First-principles data

compound  space group  case  functional  remark  result
monoclinic HfO2  P21/c  Tc on Hf's site, net spin 2 μB at charge -1 and 1 μB at charge -2  DFT-HSE06  the host also self-traps holes; such energies were too low in their lab check  vertical emission energy for radiative capture of a hole by the defect in charge state -2 4.02 eV; vertical valence-band-to-defect transition energy, initial charge -1 5.71 eV
4H-silicon carbide  P63mc  Co_i center, spin-polarized, total moment 1 μB at charge state 0 and 0 μB at charge state -1  HISS  one charge is never the lowest (negative U); such values missed their lab check  vertical luminescence energy for conduction-band electron capture, initial defect charge 0 0.75 eV; vertical photoionisation energy for electron release from charge state -1 1.50 eV; vertical emission energy for radiative capture of a hole by the defect in charge state -1 2.18 eV; vertical valence-band-to-defect transition energy, initial charge 0 2.93 eV
c-silicon  -  Nb_i center, spin-polarized, total moment 3 μB at charge state +2 and 2 μB at charge state +1  DD-r2SCAN  such values missed their lab check  vertical luminescence energy for conduction-band electron capture, initial defect charge +2 0.87 eV; vertical photoionisation energy for electron release from charge state +1 1.02 eV; vertical emission energy for radiative capture of a hole by the defect in charge state +1 0.13 eV; vertical valence-band-to-defect transition energy, initial charge +2 0.28 eV
β-Si3N4  P63/m  Sb on N's site, on the N site with 3 Si neighbours at a mean 1.74 Å, net spin 0 μB at charge +2 and 1 μB at charge +1, in a metastable form at charge +2  DFT-r2SCAN  it has rearranged away from the named sites; one charge is never the lowest (negative U); such energies were too low in their lab check  vertical luminescence energy for conduction-band electron capture, initial defect charge +2 2.46 eV; vertical photoionisation energy for electron release from charge state +1 4.86 eV; vertical emission energy for radiative capture of a hole by the defect in charge state +1 0.13 eV; vertical valence-band-to-defect transition energy, initial charge +2 2.52 eV